DFT results

| compound | space group | case | method | remark | result |
|---|---|---|---|---|---|
| As6 B1 Ga3 In6 P4 | #5 | - | r2SCAN | - | hole effective mass (harmonic mean over directions) 0.124 m₀; formation energy referenced to the Imm2 phases of In3Ga2P2As3 and In3B2P2As3 -1.871 meV atom⁻¹ |
| O1 Si1 Sr3 | #74 | - | r2SCAN | - | hole effective mass (harmonic mean over directions) 0.138 m₀ |
| Cs3 Li2 Rb1 Sb2 | #6 | - | vdW-DF-C09 | doubtful | hole effective mass (harmonic mean over directions) 3.791 m₀ |
| lutetium oxybromide | #166 | - | MS0 | - | hole effective mass (harmonic mean over directions) 2.127 m₀ |
| Bi6 S4 Se2 Te3 | #8 | - | LDA | - | hole effective mass (harmonic mean over directions) 1.043 m₀ |
| S3 Se3 Te1 Zn7 | #8 | - | PBEsol | - | hole effective mass (harmonic mean over directions) 0.287 m₀; formation energy referenced to the Imm2 phases of Zn7S3Te4 and Zn7S3Se4 5.134 meV atom⁻¹ |
| Ga1 In1 Se2 | #25 | - | LDA | - | hole effective mass (harmonic mean over directions) 0.163 m₀ |
| La1 O1 Se1 | #64 | - | vdW-DF2 | doubtful | hole effective mass (harmonic mean over directions) 0.508 m₀ |
| Bi2 Ge1 S2 Te2 | #160 | - | rVV10 | - | hole effective mass (harmonic mean over directions) 1.174 m₀ |
| Ba1 Bi1 Br1 Ca1 | #166 | - | optB88-vdW | - | hole effective mass (harmonic mean over directions) 1.265 m₀ |
| silicon diselenide | #115 | freestanding sheet, 3 monolayers | rSCAN | - | hole effective mass (harmonic mean over directions) 0.521 m₀ |
| H6 Na2 Pd1 | #225 | - | r²SCAN-L | doubtful | hole effective mass (harmonic mean over directions) 1.082 m₀ |
| KCdFBr2 | P21/m | - | r2SCAN | doubtful | hole effective mass (harmonic mean over directions) 1.058 m₀ |
| Ge1 Se12 Sn5 | #5 | - | r2SCAN | - | hole effective mass (harmonic mean over directions) 1.962 m₀ |
| Cd2 Mg3 S4 Se2 Zn1 | #1 | - | r2SCAN | - | hole effective mass (harmonic mean over directions) 0.589 m₀; median energy of optical excitations 6.657 eV; formation energy referenced to the Cmc21 phases of Mg2CdS2Se and Zn2CdS2Se 3.648 meV atom⁻¹ |
| Cu2CdGeS3Te | Cm | - | r²SCAN+SOC | - | hole effective mass (harmonic mean over directions) 0.318 m₀ |
| W4MoS6Te4 | Cm | - | r²SCAN+D3(BJ) | - | hole effective mass (harmonic mean over directions) 1.002 m₀ |
| F6 Sr1 Zn2 | #162 | - | r2SCAN | doubtful | hole effective mass (harmonic mean over directions) 5.068 m₀ |
| strontium carbonate | #11 | - | r²SCAN-L | - | hole effective mass (harmonic mean over directions) 2.103 m₀ |
| In2Al5GaSb2As6 | Fmm2 | - | mBEEF | - | hole effective mass (harmonic mean over directions) 0.207 m₀; formation energy referenced to the Pmm2 phases of InAl3SbAs3 and InGa3SbAs3 -2.862 meV atom⁻¹ |
| indium sulfide | #55 | freestanding sheet, layer number N = 1 | r²SCAN+D3(BJ)-ATM | - | hole effective mass (harmonic mean over directions) 0.670 m₀ |
| Ag1 In2 P1 Se2 | #119 | - | r²SCAN+SOC | doubtful: the gap is so narrow that the bands may be inverted | hole effective mass (harmonic mean over directions) 0.128 m₀ |
| RbCaH3 | Pm-3m | - | HSEsol | - | hole effective mass (harmonic mean over directions) 1.443 m₀; Hill-averaged shear modulus GH 20.86 GPa; modulus of elasticity (Hill average) 49.61 GPa; single-crystal elastic constant C11 57.96 GPa; single-crystal elastic constant C12 10.90 GPa; single-crystal elastic constant C44 19.25 GPa |
| Pd2GeO6 | C2/m | sheet, 3 layers | PBEsol | - | hole effective mass (harmonic mean over directions) 2.164 m₀ |